DFT results

optB88-vdW//r2SCAN+rVV10 predicts that the reaction Ru(dmbd)(CO)3 → Ru(dmbd)(CO)2* + CO (Ru(dmbd)(CO)3 = tricarbonyl(2,3-dimethylbutadiene)ruthenium) at a full inhibitor layer of butylphosphonic acid (bound by BuPO3H2 + OH* → PC4H10O3* + H2O; 3.4 per nm²), less one molecule per cell, on non-crystalline SiO2 with 4.1 surface OH groups per square nanometer (1.45 nm² periodic slab model) (remark: not checked against measurements; from a constrained structure, not a true saddle; one patch of a glass that a learned potential made; the constraint may raise the top; the slab has a lower form; the true top may be higher) has an apparent barrier (transition state vs. separated reactants) of 1.79 eV and a transition-state energy relative to the adsorbed state of 2.95 eV.